Calculated properties

interstitial Bi impurity in hydrogenated silicon carbonitride dielectric (amorphous SiCN:H, [H] = 39 at.%), q = -1, ensemble mean over amorphous models, lowest-energy site in each | r²SCAN (remark: this method missed its lab check; the glass is a bond-switching model) | distance from Bi to its nearest atom 2.31 Å